Computed values

Formula & Space group & Case & Theory & Remark & ΔE$_{f}$ [eV atom⁻¹] & experiment \\
\hline
monoclinic Al$_{3}$B$_{5}$N$_{4}$P$_{4}$ & Cm, #8 & - & PBE+D3(BJ) & - & -0.37 & - \\
orthorhombic Er$_{2}$Fe$_{3}$Ge$_{5}$ & Ibam, #72 & - & PBE & - & -0.47 & - \\
CsKCoF4 & P1 & - & PBE+U & - & -2.73 & - \\
trigonal B$_{3}$PAsSb & P3m1, #156 & - & r²SCAN & doubtful: it includes the strain energy of another functional's geometry & 0.02 & - \\
AgCu4NiSn2 & Pm & - & PBEsol & - & -0.02 & - \\
rhombohedral SnSi$_{4}$C$_{5}$ & R3m, #160 & - & SCAN & doubtful: it includes the strain energy of another functional's geometry & 0.01 & - \\
tetragonal KScTi$_{2}$O$_{6}$ & P4/mmm, #123 & - & r²SCAN & - & -3.08 & - \\
CsPbI$_{2}$Br perovskite & P4/mmm, #123 & - & PBEsol & - & -1.23 & - \\
tetragonal HfNbC$_{2}$ & P4/mmm, #123 & - & r2SCAN+rVV10 & - & -0.96 & - \\
orthorhombic Cu$_{6}$SnSb & Pmm2, #25 & - & PET-MAD-S 1.6 (machine-learned potential) & - & 0.06 & - \\
monoclinic Ga$_{2}$Al$_{2}$N$_{3}$P & Pm, #6 & - & PBEsol & - & -0.74 & - \\
trigonal BeZnSe$_{2}$ & P3m1, #156 & - & PBEsol & - & -0.69 & - \\
tetragonal CaMnSi & P4/nmm, #129 & - & MACE-MPA-0 (machine-learned potential) & doubtful: it relaxed to a cell whose proportions differ from the given one's by over 8% & -0.39 & - \\
tetragonal BaIn$_{2}$SiGe & I4mm, #107 & - & PBEsol & - & -0.28 & - \\
trigonal Pb$_{2}$HgSeTe$_{2}$ & P3m1, #156 & - & PBEsol & - & -0.16 & - \\
Ti3Ta2Al11 & P4mm & - & PBEsol & - & -0.36 & - \\
Sr2TiRuO6 & P4/mmm & - & PBE & doubtful: it includes the strain energy of another functional's geometry & -2.44 & - \\
CdZn5O6 & Amm2 & - & PBEsol+D3(BJ) & doubtful: it includes the strain energy of another functional's geometry & -1.05 & - \\
Ba2PbSnCl8 & P4mm & - & PET-MAD-S 1.6+D3(BJ) (machine-learned potential) & - & -2.12 & - \\
triclinic LiAuS$_{2}$ & P$\bar{1}$, #2 & P$\bar{1}$ ordering, 46% unlike pairs & PBE & - & -0.38 & - \\
Heusler TiRu$_{2}$Al & - & - & PBEsol & - & -0.74 & - \\
orthorhombic AlB$_{3}$N$_{4}$ & Pmm2, #25 & - & LDA & - & -1.15 & - \\
tetragonal Ga$_{7}$AlSb$_{8}$ & P$\bar{4}$m2, #115 & - & PBE & doubtful: it includes the strain energy of another functional's geometry & -0.15 & - \\
tetragonal Cs$_{2}$LiBiBr$_{6}$ & P4/mmm, #123 & - & PET-OMat-S (machine-learned potential) & - & -1.44 & - \\
monoclinic Co$_{2}$AgCu$_{3}$ & Pm, #6 & - & MACE-MPA-0 (machine-learned potential) & - & 0.21 & - \\
monoclinic Cd$_{2}$Ti$_{2}$P$_{3}$Cl$_{3}$ & C2/m, #12 & - & LDA & doubtful: it includes the strain energy of another functional's geometry & -0.69 & - \\
rhombohedral Hf$_{2}$CH & R$\bar{3}$m, #166 & - & PET-OMat-S (machine-learned potential) & - & -0.68 & - \\
θ-TaN & P-6m2 & - & revTPSS & - & -1.21 & TaN (phase not stated): formation enthalpy -58.2 kcal/mol (298 K) \\
tetragonal SnCdS$_{2}$ & P4/mmm, #123 & - & PBEsol & - & -0.48 & - \\
trigonal Ta$_{6}$CN$_{2}$ & P312, #149 & - & r²SCAN & doubtful: it includes the strain energy of another functional's geometry & -0.93 & - \\
rhombohedral lead titanate & R3m, #160 & - & PBE & - & -2.27 & PbTiO3 (macedonite, P4mm): formation enthalpy -1198.7 kJ/mol (298.15 K) \\
rhombohedral Zr$_{3}$N$_{2}$ & R$\bar{3}$m, #166 & - & SevenNet-l3i5 (machine-learned potential) & - & -1.44 & - \\